1. substitutional Zr on the Ru site in amorphous Ru50Ta50, mean over sites: PBEsol on r2SCAN geometries (remark: not checked against measurements; a learned potential made the glass; some hops differ from the host atom's; only 1 site gave a value; sites were chosen for an easy hop of the host's atom) binding energy to a neighbouring Ru vacancy (positive if they attract) 0.26 eV
2. amorphous In-Ga oxide (In:Ga = 1:2), H atom (of a hydroxyl; nearest O at 0.971 and 2.10 Å; its O has Ga at 2.03 Å (which has 5 O), Ga at 2.03 Å (5 O), In at 2.15 Å (6 O); H at 2.13 Å) at an O vacancy holding two H (charge +2; as one H on metal and a hydroxyl; the missing O was bonded to 2 In and 1 Ga; nearest metals Ga at 1.9 Å, In at 2.7 Å, Ga at 3.0 Å, Ga at 3.2 Å and In at 3.4 Å): r2SCAN (remark: such values missed their lab check, which had only other elements; a learned potential made the glass) quadrupole coupling C_Q of ²H 0.276 MHz, field-gradient asymmetry η 0.07
3. short-circuited capacitor of tetragonal P4mm PbZr0.5Ti0.5O3(001) with Rh-terminated RhAl(001) electrodes, 16 cation planes thick, ending in (Zr,Ti)O2 below and PbO above, ordered alloy, CsCl-type RhAl strained to fit the film, abrupt single-domain model, polarized away from the top interface: r2SCAN+rVV10 (remark: not checked against measurements; the electrode is strained by up to 5.2%; a band edge is near the Fermi level in r2SCAN+rVV10, so carriers may spill into the film) out-of-plane polarization in the film's middle as a share of the bulk's 85 %
4. diamond-cubic Ge in Fd-3m, Al on Ge's site next to P on Ge's site, in its lowest form at each charge: HSE06 relaxation volume (charge 0) -3.1 Å³, slope of the formation energy with tensile biaxial strain in the (001) plane (charge 0) 18 meV/%, slope of the formation energy with tensile strain under uniaxial stress along [110] (charge 0, minimum over orientations) 8 meV/%, slope of the formation energy with tensile strain under uniaxial stress along [110] (charge 0, maximum over orientations) 10 meV/%
5. a single Al adatom at a B step (with a triangular microfacet), with Mg in every second site of its edge, of Al(111): transition-state theory on RPBE with r2SCAN+rVV10's prefactor (remark: the same calculation in r2SCAN+rVV10 missed its lab check on barriers; the added element's arrangement is assumed; only a scale, as the barrier is under 3 kT) rate per path of hopping on the terrace (100 °C) 2e+11 s⁻¹, rate per path of hopping on the terrace (250 °C) 4.1e+11 s⁻¹, rate per path of hopping on the terrace (400 °C) 6e+11 s⁻¹
6. zinc-blende ZnO doped with 4.17% Li on the cation sublattice and compensated by 2.08% vacancies on the O sublattice, stress-free, one quasi-random Zn46Li2O47 cell: LDA (remark: not checked against measurements) energy relative to the wurtzite phase 13.2 meV per formula unit
7. amorphous InGaZnO4 cooled from the melt at 3 K/ps, O atom (of a hydroxyl; neighbours Zn at 1.90 Å (which has 4 O), Zn at 1.95 Å (4 O), Zn at 2.03 Å (5 O); H at 1.032 Å; 1.03 Å from the defect) at interstitial H (charge +1; as a hydroxyl; nearest metals Zn at 2.3 Å, Zn at 2.4 Å, Zn at 2.5 Å, Ga at 2.6 Å and In at 2.9 Å), 1 eV broadening, energy scale calibrated to ZnO's measured peak: r2SCAN with half a core hole (remark: not checked against measurements; a learned potential made the glass; includes a lasting rearrangement of the glass) peak cross-section of the O K-edge absorption (1st of 3 peaks) 1.01 Mb, peak cross-section of the O K-edge absorption (2nd of 3 peaks) 1.78 Mb, peak cross-section of the O K-edge absorption (3rd of 3 peaks) 0.53 Mb
8. rutile (titanium(IV) oxide), substitutional technetium on the titanium site (Tc_Ti), charge 0, spin 3/2, about D2h symmetry: r2SCAN on HSE06 geometries net spin on all the O atoms 0.54 electrons, net spin on all the Tc atoms 2.23 electrons, net spin on all the Ti atoms 0.23 electrons
9. alpha-quartz germanium oxide in P3121, no. 152, substitutional gold on the germanium site (Au_Ge): HSE06 (remark: a further charge may be stable) highest stable charge 3 e, lowest stable charge -3 e
10. elementary step CCHCHCHC* + * → CHCHCHC* + C* on Pt(111): rev-vdW-DF2 (remark: not checked against measurements) reaction energy (each species adsorbed separately) 0.67 eV
11. amorphous HfO2 on amorphous InGaZn4O7, O atom (bonded to 1 Zn at 1.99 Å and 3 In at 2.13 to 2.40 Å; 4.7 Å from the defect's centre; 4.4 Å into the amorphous InGaZn4O7 from the interface) at an O vacancy with added NH (charge 0; 1.2 Å into the amorphous InGaZn4O7 from the interface) in a stack: PBEsol ΔSCF on HSE06 geometries (remark: atoms' shifts narrowly missed their lab check; one small model of the interface) core-level O 1s binding-energy shift (relative to the same atom without the defect) 0.06 eV, initial-state part of the O 1s shift (relative to the same atom without the defect) 0.04 eV, final-state (screening) part of the O 1s shift (relative to the same atom without the defect) 0.02 eV
12. interstitially incorporated Rh in amorphous GeS2, charge +1, mean over cells: r2SCAN+rVV10 on r2SCAN geometries (remark: not checked against measurements; a learned potential made the glass; the guest binds to a flaw of the glass in some cells; the glass settles at the lowest site, which raises the barrier) barrier to migrate 10 Å from its lowest site 2.32 eV
13. transition state in the aqueous oxidation of the Ge-Ge bond of GeH2(GeH3)-GeH3 (a cluster model of germanium) by H2O2, no further explicit waters, etchant at 1 mol/L, one-step oxidation; at this point: 2 Ge-O bonds form, Ge-Ge breaks, O-O breaks and H transfer: ωB97M-V/SMD//B3LYP-D4 (remark: a closed shell was kept, though an open one is lower; probably too high, as this functional overestimates saddles with a long O-O bond) Ge-Ge Wiberg bond order (bond to the leaving group) 0.62, intrinsic atomic orbital charge on the central Ge 0.28 e, intrinsic atomic orbital charge on the leaving Ge 0.42 e, Ge-O Wiberg bond order (forming bond) 0.27
14. 4H-carborundum in P63mc, no. 186, substitutional vanadium on the silicon site, 4H polytype, charge -1, spin 1, on the quasi-cubic site of Si, about C3v symmetry, nucleus: V with 4 C at 2.02 to 2.06 Å, part of the defect and with the most spin: HSE06 (remark: transition-metal guests' couplings missed their lab check; the orbital term is left out, and may be large) isotropic ⁵¹V hyperfine coupling a -70.4 MHz, axial ⁵¹V hyperfine coupling b (A∥ = a + 2b) 6.64 MHz
15. non-polar orthorhombic (Pbcn) Hf0.5Zr0.5O2 with Sc on 12.5% of the cation sites and Mo on 6.25% of the cation sites, stress-free, one quasi-random Hf13Zr13Sc4Mo2O64 cell: HSE06 on r2SCAN+rVV10 geometries (remark: not checked against measurements) theoretical band gap (counting any defect levels) 3.52 eV
16. HfO2(-111) (monoclinic, clean surface), Cl atom (bonded to Hf of the surface) of the adsorbed product of the step SiCl3* → SiCl2* + Cl* (earlier: Si2Cl6 dissociates at its bond to SiCl3; SiCl3 = trichlorosilyl), coverage 0.76 per nm²: r2SCAN ΔSCF on r2SCAN+rVV10 geometries (remark: its lab check passed, but had no case like this; the product may have lower forms) core-level Cl 2p3/2 binding energy (from the vacuum level of the adsorbate-free surface, calibrated to one measured line) 203.08 eV
17. bare Ta(110), C atom (in C8H13Pt; bonded to H and 2 C, and to 3 Ta of the surface) of reacted Pt(MeCp)Me3 (split into C8H13Pt (on Ta) and CH3 (on Ta)), coverage 0.81 per nm²: r2SCAN on r2SCAN+rVV10 geometries (remark: other products may be lower) Bader charge of C (ground state) -0.56 e, Bader charge of C (with the core hole, counting its charge) -1.23 e, adsorbate's gain of Bader electrons with the core hole (which overstates the charge transfer) 0.78
18. substitutional fluorine impurity (F_O) in an amorphous oxide of Ga and Zn in the atomic ratio 2:1, at an O site originally bonded to Ga at 1.89 Å, Ga at 1.93 Å, Ga at 1.96 Å: DD-PBE0 (remark: a learned potential made the glass; not checked against measurements; one site in one model; includes a lasting rearrangement of the glass) Fermi level, counted upwards from the conduction band minimum, at which the ion takes two electrons and parts into a neutral O vacancy and a distant ion (charge +1) -0.01 eV
19. Au_Si + H near the HfO2/SiO2/Si0.75Ge0.25(001) interface, Si0.75Ge0.25 pseudomorphically strained to Si, 3.0 Å into the Si0.75Ge0.25 from interface 1, the upper (001) face of Si0.75Ge0.25 against SiO2: HISS (remark: one site in one model; not checked against measurements) binding energy (positive if bound) relative to a free H atom (charge +1 before and after) 2.21 eV, binding energy (positive if bound) relative to a free H atom (charge 0 before and after) 2.28 eV, binding energy (positive if bound) relative to a free H atom (charge -1 before and after) 2.02 eV, binding energy (positive if bound) relative to a free H atom (charge -2 before and after) 2.01 eV, binding energy (positive if bound) relative to a free H atom (Fermi level at the VBM of Si0.75Ge0.25) 2.28 eV, binding energy (positive if bound) relative to a free H atom (Fermi level at mid-gap of Si0.75Ge0.25) 2.09 eV
20. β-gallia, pair made of substitutional lithium on the gallium site and a vacant oxygen site (Li_Ga–Va_O), on the Ga site with 4 O neighbours at a mean 1.84 Å and the O site with 3 Ga neighbours at a mean 1.91 Å, net spin 2 μB at charge +2 and 1 μB at charge +1: HISS (remark: the host also self-traps holes; such values missed their lab check) vertical photoionization energy (hole release from charge +2) 2.75 eV
21. N-precovered (8.2 nm⁻²), Al-terminated θ-CuAl2(001) with adsorbed CH3C(CH2)CH3, 1.46 nm² cell: r2SCAN+rVV10//rev-vdW-DF2 (remark: the same calculation in rev-vdW-DF2 missed its lab check on clean surfaces; the surface itself rearranges; the layer rearranges into a higher form than its reference, and a lower one may exist; the layer has a lower arrangement that the search missed; the search may have missed a lower arrangement of the layer; may include a further rebuilding of the surface) adsorption energy (negative if bound) -1.69 eV, change in adsorption energy from the clean surface (positive if weaker) -0.54 eV
22. Si0.5Ge0.5(100)-(2×1), with one F on each dimer atom, etch step (*Si)SiF3 + *Ge-F → *Si-*Ge + SiF4(g), where the two that stay were already bonded before the step (SiF4 leaving, with a neighbour's F; once the site has reacted with 2 F2), at the Si that starts bonded to F at 1.56, F at 1.58, F at 1.60 and Si at 2.33 Å, whose 2.33 Å bond breaks, 1.22 nm² cell: transition-state theory on r2SCAN+rVV10 (remark: this method missed its lab check on barriers; one random arrangement of the alloy) log10 of the rate constant of crossing the barrier in s⁻¹ (25 °C) -3.8, log10 of the rate constant of crossing the barrier in s⁻¹ (250 °C) 3.3, log10 of the rate constant of crossing the barrier in s⁻¹ (600 °C) 7.0
23. La/Ta-codoped ZrO2 in the antipolar Pbca phase, 6.25 cation% La and 6.25 cation% Ta, clamped to the polar phase's (001) plane at -2% biaxial strain, in its own lowest orientation, one quasi-random Zr28La2Ta2O64 cell: r2SCAN+rVV10 mean Bader charge of La 2.15 e, mean Bader charge of Zr 2.69 e, mean Bader charge of Ta 3.04 e, mean Bader charge of O -1.34 e
24. interstitially incorporated Ge in amorphous Ni50Ta50, relaxed from the largest voids, mean over sites: r2SCAN (remark: not checked against measurements; a learned potential made the glass) solution energy (against bulk Ge) -0.04 eV, solution energy at the easiest hop's saddle (against bulk Ge) 1.21 eV